Simulation summary

Cd2Zn6Se5STe2 [#8]
functional: DFT-PBEsol
electron effective mass: 0.08 m_e

Sr2Pd4PSb3 [#115], Cd_Sb (4-fold site), 1 in every 12 substituted
functional: r2SCAN+SOC
remark: doubtful: it includes the strain energy of another functional's geometry
substitution energy: 0.61 eV

lithium calcium technetium hydride (LiCa2TcH6) [#225], neutral V_H, 40-atom simulation cell
functional: DD-RSH-CAM
calculated widest gap near the Fermi level: 2.029 eV
calculated gap between filled and empty levels: 2.029 eV
net spin moment of the cell: 1 μB
largest spin moment on one atom: 0.084 μB

Ga5As3Sb2 [I-4m2], (100) surface, 8.3 Å film
functional: MS-PBEl
ionization potential: 4.62 eV

Hf-Mn-Al compound HfMn4Al [#216]
functional: DFT (LDA)
density of states within about 0.4 eV of the Fermi level: 1.287 states/eV per atom

Pd-Au-Ag compound PdAuAg6 [#187], Cu_Au, 1 in every 6 substituted
functional: r2SCAN+SOC
density of states within about 0.4 eV of the Fermi level: 0.255 states/eV per atom

thallium indium scandium oxide (Tl3InSc4O8) [#6]
functional: DFT-PBEsol
calculated band gap: 1.71 eV

MnFeAl [I4mm], (100) surface, 9.3 Å film
functional: PET-OMat-S (machine-learned potential)
surface energy: 2.41 J/m2

Co-Ni-Cu compound Co7NiCu4 [#156], Pt_Co (site 5 of 7), doped with 14.3% platinum
functional: DFT (LDA)
density of states within about 0.4 eV of the Fermi level: 0.934 states/eV per atom
spin polarisation near the Fermi level: -37.40 %
net spin moment of the cell: 9.752 μB
largest spin moment on one atom: 1.634 μB

aluminum vanadium oxide (AlVO3) [#12]
functional: AM05
remark: doubtful: it includes the strain energy of another functional's geometry
energy of mixing from Al2O3 and V2O3 in the C2/m structure: 73.93 meV/atom

platinum silicide (Pt2Si3) [#194], (10-10) slab, 10.1 Å thick
functional: DFT (r2SCAN)
surface energy: 1.87 J/m2

Ta-Al compound TaAl6 [#139]
functional: DFT-PBEsol
bulk modulus: 102 GPa